Relaxed structures from a DFT study of one Kr atom in amorphous Zr2Al2O7

They can include metastable forms, forms that only their symmetry keeps from distorting, and reference structures, such as a clean host or a free molecule. Many lattices were held, and may come from another functional. Learned potentials proposed many of the starting structures, and made any amorphous part.

A cell of the film with one added Kr (20 Al, 1 Kr, 70 O and 20 Zr atoms), relaxed in r2SCAN+rVV10:
111
Lattice="10.8257 0.3642 -0.146 0.3606 10.7993 0.1118 -0.1479 0.1158 10.9302" pbc="T T T"
O 6.772 1.109 0.213
O 6.29 4.796 0.208
Zr 4.899 8.827 0.24
Al 7.55 10.238 0.295
O 3.474 7.06 0.372
Zr 7.309 2.88 0.664
O 10.647 4.143 0.706
O 1.607 1.891 0.946
Al 10.59 2.149 0.94
O 9.091 9.667 1.01
Al 7.41 5.815 1.201
Al 4.236 2.518 1.277
O 3.396 4.122 1.274
O 1.333 5.888 1.52
O 6.49 9.376 1.495
Zr 2.494 10.81 1.485
O 0.37 10.647 1.634
O 8.923 2.195 1.671
Al 2.529 7.206 1.93
O 6.335 6.896 2.027
O 5.745 2.911 2.094
O 8.023 4.483 2.067
O 3.672 9.008 2.082
Zr 1.478 3.899 2.268
O 3.608 1.334 2.387
O 8.871 7.579 2.805
O 1.374 8.294 2.784
Al 7.261 8.506 2.845
Zr 10.23 9.474 2.786
O 0.328 2.213 3.039
Zr 9.287 3.454 3.324
O 10.611 5.078 3.252
O 3.697 6.656 3.255
Al 5.429 6.528 3.484
O 2.183 10.755 3.617
O 8.093 9.907 3.668
Al 5.912 3.173 3.801
Al 2.973 9.146 3.787
O 2.469 4.393 3.931
O 10.3 11.083 3.9
Al 3.397 1.048 4.134
O 5.904 4.961 4.201
O 6.119 8.028 4.247
Zr 9.797 6.558 4.322
O 7.386 2.346 4.385
Al 0.566 0.938 4.468
O 4.731 2.183 4.725
O 8.57 4.918 4.663
O 10.438 8.555 4.73
O 4.306 10.136 4.652
Zr 8.252 0.443 4.939
O 9.89 2.257 5.074
Zr 2.78 5.915 5.08
O 2.1 1.794 5.188
O 2.618 8.104 5.175
Al 5.687 9.358 5.377
O 0.815 6.092 5.651
O 6.627 10.795 5.846
O 8.36 7.041 5.911
Zr 7.171 5.342 6.019
O 1.003 10.498 6.09
O 4.652 6.104 6.303
Zr 0.981 8.46 6.328
Zr 5.647 1.868 6.583
Al 9.867 3.042 6.597
Al 2.186 2.7 6.705
O 2.641 4.559 6.707
O 8.875 9.872 6.654
O 5.933 3.87 6.758
O 0.541 3.496 6.949
O 8.553 4.069 7.017
O 5.709 8.681 7.03
Al 8.995 8.166 7.071
Al 4.345 4.497 7.274
O 7.415 1.443 7.539
O 3.899 2.714 7.503
O 10.597 7.614 7.46
Al 0.553 0.282 7.642
O 2.363 7.261 7.631
O 9.977 1.686 7.699
Zr 0.824 5.463 7.731
O 2.005 1.195 7.933
O 5.019 0.507 8.03
Zr 4.498 7.419 8.027
Zr 7.179 10.177 8.092
O 7.167 5.827 8.249
O 8.06 8.295 8.523
O 0.723 9.511 8.487
Al 8.397 4.633 8.666
O 4.164 5.361 8.788
O 9.978 5.368 8.906
Al 8.675 1.673 8.961
Zr 3.672 1.284 9.229
O 3.675 8.824 9.222
Al 7.275 7.098 9.486
O 8.624 10.763 9.536
O 8.019 3.241 9.639
Kr 1.579 3.327 9.633
Zr 1.759 8.071 9.595
O 1.388 6.024 9.663
O 5.555 7.219 9.943
O 6.357 9.636 9.953
O 10.011 1.586 10.236
O 4.365 2.781 10.434
O 10.738 8.217 10.54
Zr 10.424 10.3 10.607
Zr 4.263 5.319 10.76
Zr 10.531 6.167 10.801
O 8.304 6.537 10.833
O 1.709 9.682 10.874
O 3.995 10.901 10.965

A cell of the film with one added Kr (20 Al, 1 Kr, 70 O and 20 Zr atoms), relaxed in r2SCAN+rVV10:
111
Lattice="10.8257 0.3642 -0.146 0.3606 10.7993 0.1118 -0.1479 0.1158 10.9302" pbc="T T T"
O 4.217 10.695 0.099
O 1.845 1.607 0.213
O 6.278 4.714 0.207
O 6.777 1.071 0.275
Zr 4.938 8.757 0.263
Al 7.583 10.204 0.327
O 3.482 7.01 0.381
Al 10.775 2.183 0.645
Zr 7.334 2.843 0.657
O 0.114 3.678 0.659
O 9.153 9.669 1.026
Al 7.385 5.748 1.166
Al 4.224 2.624 1.356
O 3.415 4.214 1.368
O 9.096 2.271 1.456
O 1.329 5.901 1.495
O 6.533 9.339 1.549
O 0.449 10.707 1.534
Zr 2.527 10.778 1.467
Al 2.523 7.229 1.913
O 6.315 6.824 2.009
O 5.766 2.832 2.148
O 8.028 4.442 2.053
O 3.625 8.932 2.093
Zr 1.539 3.997 2.343
O 3.386 1.531 2.422
O 1.207 8.224 2.627
O 0.518 2.174 2.829
Zr 10.304 9.462 2.756
O 8.856 7.696 2.863
Al 7.187 8.415 2.899
Zr 9.363 3.4 3.209
O 10.59 5.081 3.156
O 3.663 6.617 3.25
Al 5.391 6.4 3.455
O 2.219 10.681 3.687
Al 3.222 9.197 3.825
O 10.129 11.159 3.825
Al 5.973 3.086 3.861
O 2.444 4.416 4.032
O 7.589 9.822 4.086
Al 3.445 1.107 4.164
O 5.91 4.875 4.204
O 7.511 2.301 4.324
Zr 9.786 6.569 4.316
O 6.073 7.833 4.267
Al 0.579 0.948 4.444
O 4.588 10.18 4.429
O 8.577 4.923 4.612
O 10.399 8.637 4.736
O 4.773 2.166 4.812
Zr 8.209 0.428 5.049
O 10.094 2.462 4.957
O 2.538 8.144 5.047
Zr 2.756 5.998 5.115
Al 6.045 9.415 5.209
O 2.115 1.783 5.256
O 0.757 6.125 5.61
O 8.418 7.021 5.938
Zr 7.152 5.351 5.981
O 0.778 10.596 6.106
O 6.533 10.914 6.101
O 4.617 6.112 6.272
Zr 0.952 8.543 6.319
Al 9.833 3.118 6.518
O 2.574 4.606 6.719
O 8.81 9.89 6.732
Zr 5.512 1.885 6.842
Al 2.096 2.748 6.783
O 5.872 3.892 6.784
O 8.484 4.076 6.977
O 5.909 8.623 6.956
Kr 3.455 10.136 6.96
O 0.479 3.552 7.079
Al 8.973 8.179 7.125
Al 4.277 4.519 7.267
O 9.756 1.69 7.516
O 10.623 7.699 7.462
O 3.756 2.772 7.634
O 2.376 7.292 7.564
Al 0.399 0.378 7.705
O 7.293 1.485 7.695
Zr 0.79 5.497 7.711
Zr 4.626 7.408 7.993
O 1.729 1.455 8.115
O 7.155 5.851 8.236
Zr 7.092 10.196 8.185
O 4.947 0.653 8.415
O 0.759 9.574 8.528
Al 8.374 4.634 8.637
O 8.098 8.309 8.602
O 4.188 5.416 8.757
O 9.948 5.405 8.845
Al 8.633 1.659 8.943
O 3.743 8.673 9.287
Zr 3.346 1.443 9.506
Al 7.327 7.084 9.519
O 1.487 5.841 9.62
Zr 1.804 7.986 9.57
O 8.605 10.749 9.583
O 8.066 3.25 9.657
O 10.1 1.504 10.023
O 5.611 7.148 9.992
O 6.385 9.54 10.024
O 10.753 8.129 10.393
O 4.256 2.928 10.498
Zr 10.479 10.242 10.556
Zr 4.26 5.309 10.728
Zr 10.6 6.081 10.74
O 8.341 6.455 10.849
O 1.758 9.519 10.917

A cell of the film with one added Kr (20 Al, 1 Kr, 70 O and 20 Zr atoms), relaxed in r2SCAN+rVV10:
111
Lattice="10.8257 0.3642 -0.146 0.3606 10.7993 0.1118 -0.1479 0.1158 10.9302" pbc="T T T"
O 7.148 1.161 -0.076
O 8.533 6.29 -0.031
O 1.722 1.612 0.193
Al 7.616 10.218 0.153
O 6.282 4.791 0.344
Zr 4.975 8.727 0.293
Al 10.72 2.194 0.733
Zr 7.4 2.938 0.676
O 0.115 3.689 0.757
O 3.859 6.765 0.821
O 9.166 9.671 0.977
Al 7.414 5.845 1.279
Al 4.245 2.532 1.447
O 6.609 9.408 1.433
O 3.419 4.097 1.518
O 1.377 5.926 1.537
Zr 2.526 10.711 1.521
O 9.083 2.292 1.581
O 0.466 10.734 1.552
O 3.607 8.965 1.908
Al 2.587 7.203 1.983
O 5.858 2.736 2.068
O 8.042 4.479 2.108
O 6.419 6.999 2.114
O 3.393 1.387 2.403
Zr 1.569 4.04 2.503
Zr 10.29 9.493 2.745
O 8.943 7.63 2.849
O 1.406 8.3 2.799
O 0.544 2.212 2.877
Al 7.316 8.57 2.897
Zr 9.376 3.438 3.289
O 10.638 5.082 3.28
O 3.743 7.044 3.531
Al 5.488 6.665 3.574
O 8.215 9.983 3.622
Al 3.136 9.024 3.748
O 2.29 10.662 3.747
Al 6.06 3.228 3.751
O 10.429 11.14 3.823
O 4.646 9.956 4.026
O 2.521 4.748 4.069
O 5.929 5.024 4.134
Al 3.514 0.935 4.255
O 7.526 2.336 4.322
Zr 9.811 6.583 4.377
O 6.324 8.032 4.416
Al 0.681 0.981 4.454
O 4.785 2.318 4.524
O 8.552 4.942 4.626
O 10.467 8.632 4.74
Zr 8.423 0.423 4.928
O 10.009 2.35 4.999
O 2.093 1.907 5.188
Zr 2.832 6.176 5.345
O 2.613 8.351 5.319
Al 5.618 9.566 5.428
O 0.788 6.17 5.718
O 4.173 0.357 5.923
O 6.904 10.77 5.901
Zr 7.102 5.362 5.992
O 8.582 6.919 6.081
O 0.855 10.7 6.225
Zr 0.922 8.661 6.337
Zr 5.453 1.76 6.43
O 4.712 6.085 6.386
Al 9.728 3.09 6.532
O 5.823 3.808 6.616
O 9.026 9.795 6.704
Al 2.059 2.724 6.763
O 2.62 4.527 6.83
O 0.388 3.583 6.937
O 8.393 4.063 6.962
O 5.697 8.726 7.085
Al 9.139 8.109 7.208
Al 4.325 4.351 7.369
O 9.432 1.691 7.567
O 2.457 7.223 7.553
O 10.792 7.743 7.647
O 3.803 2.55 7.675
Zr 0.81 5.433 7.723
Al 0.166 0.491 7.782
O 6.773 1.313 8.006
Zr 7.233 10.04 8.026
Kr 3.385 10.232 8.023
O 1.449 1.661 8.178
O 7.11 5.819 8.242
Zr 4.632 7.277 8.151
Al 8.379 4.637 8.599
O 8.136 8.214 8.6
O 0.566 9.686 8.598
O 4.293 5.281 8.849
O 9.945 5.403 8.846
Al 8.28 1.61 9.153
Al 7.405 6.991 9.543
Zr 1.571 7.99 9.454
O 8.667 10.57 9.471
O 3.587 8.166 9.62
Zr 2.967 1.585 9.688
O 7.987 3.351 9.66
O 1.495 5.819 9.659
O 6.233 9.779 9.828
O 5.759 7.24 10.034
O 9.906 1.553 10.113
O 10.696 8.092 10.451
O 4.193 2.889 10.581
Zr 10.473 10.3 10.552
Zr 10.62 6.054 10.79
Zr 4.245 5.201 10.857
O 1.688 9.481 10.877
O 3.977 10.85 10.92

A cell of the film with one added Kr (20 Al, 1 Kr, 70 O and 20 Zr atoms), relaxed in r2SCAN+rVV10:
111
Lattice="10.8683 -0.01 0.0486 -0.01 10.9929 -0.0074 0.0486 -0.0073 10.4312" pbc="T T T"
Al 2.064 6.795 0.212
O 5.618 10.196 0.173
O 3.832 6.176 0.297
O 0.258 7.172 0.333
Zr 7.638 10.095 0.347
Al 2.562 1.401 0.411
O 2.445 8.54 0.421
O 1.987 3.042 1.012
O 10.853 4.612 1.046
O 9.466 9.082 1.111
O 6.884 3.956 1.244
Al 7.25 6.565 1.413
Zr 3.961 10.003 1.391
O 4.006 1.197 1.534
Zr 0.658 9.274 1.537
Zr 8.246 2.414 1.74
O 1.907 10.76 1.693
O 7.679 0.373 1.936
Al 10.643 6.17 1.859
O 1.872 6.022 2.023
O 8.901 6.493 1.995
O 7.12 8.321 1.965
Zr 3.969 5.948 2.214
O 4.287 8.12 2.273
O 10.198 2.385 2.415
Zr 1.046 3.648 2.604
O 4.525 3.991 2.571
O 6.071 6.051 2.678
Al 4.542 2.202 2.832
Al 6.313 4.227 2.96
O 0.174 7.663 2.964
O 5.31 10.404 2.976
Zr 8.93 8.441 3.149
O 6.319 2.153 3.164
O 10.322 10.087 3.213
O 8.088 3.926 3.424
Al 6.849 0.265 3.553
O 10.658 5.204 3.644
Zr 5.621 8.458 3.747
O 1.377 2.004 3.803
Zr 10.511 0.942 3.877
O 8.523 1.325 4.128
O 2.327 4.389 4.178
O 3.525 6.634 4.206
O 7.45 9.564 4.178
Al 9 5.159 4.298
Kr 2.286 10.228 4.324
O 3.928 1.969 4.441
Zr 1.424 6.41 4.361
O 8.469 6.821 4.555
O 5.997 4.201 4.876
Zr 7.41 2.658 5.234
Al 2.403 2.767 5.192
O 6.418 0.67 5.343
O 4.673 9.47 5.279
Zr 4.384 5.275 5.477
O 5.939 7.126 5.506
O 1.382 7.988 5.629
O 10.658 0.316 5.839
O 9.181 8.839 5.848
O 8.741 4.325 5.859
Zr 4.421 0.633 6.017
Al 7.722 7.542 6.037
O 0.723 2.967 6.067
O 1.232 5.7 6.317
O 2.52 1.334 6.419
O 3.445 3.821 6.439
Zr 0.13 9.355 6.506
Zr 7.96 10.504 6.699
O 8.237 1.654 6.794
Al 0.789 1.362 6.939
O 3.749 6.483 6.999
Zr 4.748 8.454 7.014
O 6.893 8.831 7.06
Al 0.852 4.267 7.214
O 5.051 1.971 7.415
Al 1.883 7.07 7.359
O 8.065 6.51 7.529
Al 8.747 4.843 7.553
O 4.655 10.406 7.673
O 0.225 7.75 7.883
O 2.766 8.611 7.864
O 1.149 10.739 7.89
Al 3.719 3.178 8.137
O 9.594 9.96 8.089
O 10.419 1.77 8.287
O 10.315 4.587 8.293
O 7.584 3.899 8.437
O 1.869 3.569 8.485
O 7.197 0.067 8.563
O 5.319 7.354 8.711
Zr 8.262 1.902 8.827
O 4.872 4.462 8.868
Al 4.077 6.059 8.915
Al 7.006 7.088 8.879
O 2.248 6.259 8.956
Al 2.185 9.706 9.108
Zr 5.125 0.732 9.209
Al 10.692 0.233 9.257
O 3.681 2.115 9.537
Zr 9.981 8.219 9.488
O 7.971 8.302 9.653
Zr 0.353 3.247 9.929
Al 6.458 4.084 9.875
O 0.505 9.682 9.921
O 3.275 10.785 9.945
O 6.522 2.17 9.967
O 9.127 0.396 10.178
O 0.923 1.283 10.201
O 6.968 5.923 10.207
O 9.175 2.923 10.422

A cell of the film with one added Kr (20 Al, 1 Kr, 70 O and 20 Zr atoms), relaxed in r2SCAN+rVV10:
111
Lattice="10.8683 -0.01 0.0486 -0.01 10.9929 -0.0074 0.0486 -0.0073 10.4312" pbc="T T T"
O 9.104 3.029 0.079
Al 2.717 1.585 0.278
O 3.879 6.238 0.323
Al 2.106 6.817 0.286
O 5.697 10.194 0.33
O 0.327 7.183 0.382
Zr 7.76 10.053 0.365
O 2.477 8.499 0.793
O 2.141 3.159 0.98
O 0.04 4.653 1.068
O 9.586 9.078 1.051
O 6.934 3.86 1.275
O 4.112 1.26 1.395
Al 7.304 6.607 1.407
Zr 3.961 9.887 1.447
Zr 0.734 9.266 1.656
O 7.233 8.361 1.753
Zr 8.411 2.348 1.917
Al 10.691 6.199 1.91
O 8.946 6.5 2.031
O 7.704 0.278 2.066
O 1.943 5.992 2.093
O 10.466 2.298 2.25
Zr 4.038 5.907 2.218
O 4.473 8.042 2.227
O 4.632 3.982 2.529
O 2.264 10.443 2.541
Zr 1.147 3.657 2.62
Al 4.678 2.214 2.749
O 6.153 6.07 2.681
Al 6.407 4.276 2.967
O 0.217 7.698 2.983
Zr 8.892 8.452 3.096
O 10.186 10.146 3.109
O 6.414 2.084 3.239
O 5.052 10.466 3.219
O 8.158 4.027 3.41
Al 6.737 0.106 3.564
O 10.743 5.221 3.688
O 1.5 1.996 3.82
Zr 5.436 8.352 3.917
Zr 10.704 0.835 4.005
O 8.906 1.735 4.034
O 7.25 9.291 4.064
O 2.447 4.403 4.24
O 3.68 6.637 4.206
O 3.9 1.901 4.271
Al 9.068 5.228 4.325
Zr 1.513 6.433 4.402
Zr 3.072 0.013 4.579
O 8.536 6.879 4.584
O 6.041 4.226 4.87
O 1.218 10.355 4.85
Zr 7.599 2.65 5.19
O 4.148 9.312 5.248
O 7.055 0.5 5.254
Al 2.484 2.818 5.255
Zr 4.48 5.325 5.553
O 5.948 7.146 5.564
O 1.554 7.977 5.629
O 9.206 8.963 5.827
O 8.807 4.379 5.872
O 10.267 0.451 6.049
Al 7.753 7.682 6.009
O 0.783 3.012 6.142
O 2.447 1.218 6.165
O 1.28 5.708 6.361
Zr 0.217 9.437 6.399
O 3.477 3.824 6.555
Kr 5.368 1.946 6.827
Zr 8.144 10.648 6.788
Al 0.726 1.395 6.934
O 8.266 1.843 6.942
O 6.906 9.004 6.957
O 3.811 6.541 7.056
Zr 4.789 8.659 7.11
Al 0.749 4.337 7.274
Al 1.944 7.124 7.359
O 8.023 6.572 7.482
Al 8.697 4.908 7.553
O 0.285 7.803 7.804
O 2.798 8.671 7.929
O 4.675 10.446 7.887
O 1.18 10.882 7.874
O 9.728 10.008 8.233
Al 3.487 3.512 8.338
O 10.236 4.661 8.346
O 10.482 1.835 8.43
O 7.557 3.989 8.486
O 1.758 3.739 8.619
O 7.275 0.103 8.723
O 5.387 7.48 8.751
Zr 8.291 1.992 8.946
Al 4.129 6.222 8.947
Al 7.065 7.109 8.901
Al 2.247 9.954 8.94
O 4.825 4.555 8.952
O 2.304 6.368 9.002
O 3.695 2.042 9.231
Al 10.745 0.258 9.363
Zr 5.23 0.608 9.397
Zr 10.122 8.259 9.46
O 8.098 8.314 9.578
O 6.419 2.252 9.854
Al 6.48 4.127 9.942
O 0.707 9.71 9.969
Zr 0.302 3.236 10.071
O 3.234 10.775 10.12
O 6.968 5.946 10.236
O 9.207 0.501 10.344
O 1.039 1.266 10.337

A cell of the film with one added Kr (20 Al, 1 Kr, 70 O and 20 Zr atoms), relaxed in r2SCAN+rVV10:
111
Lattice="10.8683 -0.01 0.0486 -0.01 10.9929 -0.0074 0.0486 -0.0073 10.4312" pbc="T T T"
Al 2.678 1.72 0.219
O 9.206 2.67 0.16
Al 2.105 6.857 0.303
O 5.569 10.231 0.28
O 3.848 6.239 0.435
O 0.296 7.249 0.407
O 2.475 8.623 0.379
Zr 7.652 9.995 0.41
O 2.03 3.31 0.865
O 10.72 4.67 1.044
O 7.023 3.844 1.201
O 9.431 9.07 1.239
Al 7.251 6.606 1.409
O 3.826 1.204 1.494
Zr 3.789 9.996 1.485
Zr 0.601 9.22 1.704
O 7.699 0.323 1.925
Al 10.631 6.222 1.911
Zr 8.324 2.353 1.968
O 8.883 6.522 2.044
O 7.042 8.315 2.029
O 1.844 6.103 2.057
O 4.555 3.817 2.153
O 4.197 8.149 2.321
Zr 3.877 5.689 2.352
O 2.033 10.359 2.398
O 10.266 2.345 2.538
Zr 1.012 3.659 2.541
O 6.023 6.012 2.607
Al 4.537 2.147 2.76
Al 6.284 4.175 2.781
O 6.303 2.072 3.058
O 0.155 7.672 3.067
O 5.165 10.542 3.22
Zr 8.897 8.419 3.303
O 10.256 10.116 3.297
O 8.008 3.976 3.479
Al 6.958 0.284 3.559
O 10.734 5.215 3.637
Zr 5.566 8.173 3.697
O 1.431 2.105 3.768
O 2.4 4.413 3.967
Zr 10.604 0.887 4.083
O 8.494 1.407 4.084
O 7.327 9.545 4.215
Al 9.097 5.099 4.301
O 3.764 6.49 4.269
O 3.844 1.854 4.391
O 5.613 4.021 4.446
Zr 1.603 6.466 4.397
O 8.406 6.682 4.562
Al 2.492 2.951 5.032
Zr 4.521 0.069 5.168
O 4.343 9.072 5.152
O 6.372 0.723 5.282
Zr 7.286 2.84 5.26
O 1.11 0.061 5.429
O 6.05 7.086 5.578
O 1.56 8.047 5.623
O 9.257 8.677 5.597
O 9.067 4.15 5.805
Zr 5.02 5.214 5.916
O 9.764 0.335 6.059
Al 7.861 7.499 6.073
O 0.936 2.77 6.154
O 1.297 5.682 6.307
Zr 0.116 9.407 6.358
O 3.595 3.706 6.48
O 6.71 4.403 6.608
Al 0.309 1.179 6.827
Zr 7.904 10.558 6.759
O 7.802 1.764 6.977
Zr 4.878 8.47 7.047
Kr 2.989 1.032 7.118
Al 0.732 4.256 7.143
O 3.816 6.546 7.071
O 7 8.757 7.062
O 5.085 10.551 7.278
Al 2.02 7.149 7.352
Al 8.525 4.696 7.455
O 8.155 6.475 7.572
O 0.436 7.899 7.914
O 2.948 8.781 7.907
O 0.89 10.768 7.943
O 9.433 9.654 7.961
O 10.214 4.533 8.231
O 10.307 1.792 8.334
Al 3.518 3.592 8.298
O 1.781 3.773 8.507
O 7.771 3.877 8.805
O 5.414 7.469 8.787
O 7.185 10.945 8.752
O 4.866 4.62 8.899
Al 7.091 7.035 8.91
Zr 8.212 1.85 8.974
O 2.334 6.405 9.02
Al 4.143 6.254 9.081
Zr 5.198 0.542 9.243
Al 2.148 9.63 9.221
O 3.827 2.212 9.324
Al 10.786 0.359 9.432
Zr 10.033 8.316 9.441
O 6.323 2.143 9.835
O 8.033 8.181 9.787
Zr 0.213 3.401 9.908
Al 6.446 4.09 9.947
O 3.204 10.871 9.923
O 9.179 0.2 10.138
O 0.513 9.776 10.067
O 1.009 1.429 10.257
O 6.877 5.912 10.261

A cell of the film with one added Kr (20 Al, 1 Kr, 70 O and 20 Zr atoms), relaxed in r2SCAN+rVV10:
111
Lattice="10.8683 -0.01 0.0486 -0.01 10.9929 -0.0074 0.0486 -0.0073 10.4312" pbc="T T T"
O 9.197 2.97 0.124
Al 2.749 1.684 0.164
Al 2.095 6.847 0.284
O 5.682 10.127 0.296
O 3.835 6.25 0.367
O 0.313 7.284 0.432
O 2.497 8.618 0.42
Zr 7.763 10.092 0.441
O 2.095 3.222 0.918
O 0.01 4.717 0.947
O 6.817 3.783 1.188
O 9.512 9.122 1.194
Al 7.267 6.733 1.338
Zr 3.981 9.887 1.349
O 3.946 1.205 1.461
Zr 0.657 9.191 1.676
Zr 8.281 2.364 1.904
Al 10.61 6.21 1.903
O 7.506 0.364 1.993
O 8.893 6.611 1.963
O 7.104 8.418 2.022
O 1.9 6.176 2.086
Zr 3.975 5.871 2.287
O 4.289 8.075 2.336
O 10.225 2.281 2.475
Zr 0.945 3.595 2.503
O 4.556 3.953 2.515
O 6.087 6.096 2.527
O 2.258 10.168 2.608
Al 4.56 2.208 2.76
Al 6.386 4.301 2.846
O 0.129 7.69 3.032
O 8.155 3.994 3.235
O 10.318 10.136 3.236
O 5.084 10.458 3.152
O 6.238 2.132 3.336
Zr 8.911 8.449 3.253
O 10.628 5.221 3.606
Al 6.823 0.321 3.705
O 1.358 1.923 3.727
Zr 5.618 8.39 3.788
O 2.125 4.317 3.997
Zr 10.455 0.901 4.086
O 8.466 1.353 4.119
O 7.344 9.547 4.223
O 3.724 1.804 4.273
Al 8.964 5.097 4.309
O 3.641 6.305 4.335
Zr 3.117 10.769 4.326
Zr 1.487 6.391 4.363
O 8.443 6.784 4.547
O 6.131 4.478 4.625
Al 2.367 2.861 4.965
O 4.19 9.23 5.165
O 1.325 10.76 5.23
O 6.461 0.591 5.507
Zr 6.968 2.682 5.523
O 5.989 7.196 5.567
O 1.506 8.02 5.566
O 9.244 8.809 5.745
Zr 4.714 5.212 5.779
O 8.688 4.277 5.86
O 9.982 0.324 6.105
O 0.928 2.667 6.148
Al 7.839 7.57 6.067
O 1.237 5.715 6.296
O 3.144 3.877 6.352
Zr 0.173 9.387 6.43
Zr 7.908 10.643 6.721
Kr 3.42 0.946 6.817
O 5.471 3.313 6.77
Al 0.357 1.233 6.98
O 8.06 1.775 6.998
Al 1.159 4.192 7.146
O 3.79 6.53 7.093
Zr 4.835 8.549 7.052
O 7.031 8.81 7.117
Al 1.959 7.128 7.336
Al 8.866 4.817 7.534
O 8.181 6.51 7.549
O 0.312 7.804 7.847
O 5.063 10.31 7.845
O 2.814 8.74 7.86
O 1.097 10.87 7.927
Al 3.877 3.419 8.072
O 10.496 4.486 8.161
O 9.658 9.895 8.242
O 10.376 1.809 8.442
O 2.036 3.627 8.565
O 7.758 4.002 8.588
O 7.349 0.037 8.799
O 5.374 7.449 8.756
O 4.898 4.627 8.943
Al 7.072 7.122 8.863
Zr 8.285 1.96 8.997
Al 4.098 6.212 9.007
O 2.266 6.384 9.002
O 3.914 2.099 9.24
Al 2.185 9.736 9.152
Zr 5.309 0.551 9.337
Al 10.744 0.286 9.443
Zr 10.04 8.278 9.447
O 6.427 2.239 9.773
O 8.038 8.233 9.788
Zr 0.364 3.358 9.877
Al 6.495 4.16 9.88
O 0.577 9.751 10.047
O 3.258 10.842 9.998
O 6.963 5.955 10.216
O 1.051 1.357 10.28
O 9.225 0.471 10.399
